First-principles data

compound & system & method & remark & result \\
\hline
the gas-phase ligand exchange HfI4 + SiH(CH3)3 → HfHI3 + SiI(CH3)3 & - & ωB97M-V//ωB97X-D3(BJ) & - & Eckart tunneling coefficient of the highest-lying transition state at 100 °C 1; Eckart tunneling coefficient of the highest-lying transition state at 200 °C 1; Eckart tunneling coefficient of the highest-lying transition state at 300 °C 1; Eckart tunneling coefficient of the highest-lying transition state at 400 °C 1 \\
(111) face of silicon with all top-layer atoms singly terminated by OH & etch step (*Si)3Si(OH) + HF(g) + H2O(g) → (*Si)2SiF(OH) + *SiH + H2O(g) (HF breaking the Si-Si back bond, with H2O as the proton's relay), A_cell = 1.15 nm² & r2SCAN+rVV10 & this method missed its lab check on barriers; a higher saddle may lie on the way & Ea (from the adsorbed state) 1.92 eV; TS energy relative to isolated reactants 0.13 eV; reverse activation energy relative to the adsorbed products 1.56 eV \\